Calculated properties

Crystal & Space group & System & Theory & Remark & Result \\
\hline
Co2 Gd1 Ni3 & Cmmm & - & PET-OMat-S (machine-learned potential) & not the ground state & G$_{VRH}$ 62.30 GPa; Young's modulus (Voigt–Reuss–Hill average) 161.9 GPa; frequency of the highest optical mode at Γ in the computed cell 291.3 cm⁻¹; excess enthalpy over a mechanical mixture of P6/mmm GdCo$_5$ and P6/mmm GdNi$_5$ 16.27 meV per atom; Poisson's ratio (Voigt–Reuss–Hill average) 0.299; polycrystalline longitudinal elastic wave velocity v$_l$ 4.898 km s⁻¹ \\
Mg3 Pb1 Se6 Sn2 & C2/m & - & PET-OMat-S (machine-learned potential) & - & B$_0$ 55 GPa \\
Mg2SnSiN4 & I-4 & Al substituting for Sn, 1 in 4 & PBE & - & substitutional energy -1.20 eV \\
Na1 Sb1 Zn1 & - & (100) film, t ≈ 9 Å, outermost Zn atoms replaced with Hg & PBEsol & - & workfunction 3.46 eV \\
Ga5 Mo2 & P4/mbm & (100) surface plane, 13.7 Å thin film & LDA & - & workfunction 4.79 eV \\
Ge4STe2Se & - & sheet & PBEsol & - & electron affinity 3.38 eV \\
Ba1 Pb3 & R$\bar{3}$m & (0001) surface plane, 22.6 Å thin film & LDA & - & surface energy 0.52 J/m2 \\
Ge1 Se1 Sn1 Te1 & R3m & (11$\bar{2}$0) surface plane, 10.6 Å thin film & vdW-DF-C09 & - & electron affinity 4.12 eV \\
Ge1 O8 Si1 Sn2 & Cmm2 & point defect V$_{\mathrm{Sn}}^{0}$ (site 2 of 2), 24-atom supercell & PBEsol & - & average outward displacement of the defect's nearest neighbors 0.065 Å; maximum host-atom displacement 0.109 Å \\
In2SeS & - & sheet & PBEsol & doubtful & electron affinity 4.43 eV \\
C4 Si3 Sn1 & P$\bar{4}$3m & - & PBE & - & m$_e$* 0.57 m₀ \\
In1 Sb1 Te3 & R3m & - & PBE & doubtful & density of electronic states g(E) within roughly 0.2 eV on either side of the Fermi level 0.175 states/eV per atom \\